First-principles data

| Compound | Symmetry | System | Functional | Remark | Isotropic ⁸⁹Y hyperfine coupling a [MHz] | Axial ⁸⁹Y hyperfine coupling b (A∥ = a + 2b) [MHz] |
|---|---|---|---|---|---|---|
| anatase TiO2 | I41/amd | Y on Ti's site, charge +1, spin 1, about D2d symmetry, nucleus: Y with 6 O at 2.14 to 2.33 Å, part of the defect, 2.33 Å from the atom with the most spin | PBEsol on HSE06 geometries | a lower, rearranged state exists; the isotropic part lacks core polarization | 4.15 | 0.26 |
| cubic Y2O3 | Ia-3 | interstitial H, charge 0, spin 1/2, about C3 symmetry, nucleus: Y with 6 O at 2.25 to 2.33 Å, 4.2 Å from the atom with the most spin, mean of 3 alike | r²SCAN on HSE06 geometries | this charge is never the stable one; the isotropic part lacks core polarization | -0.34 | -0.13 |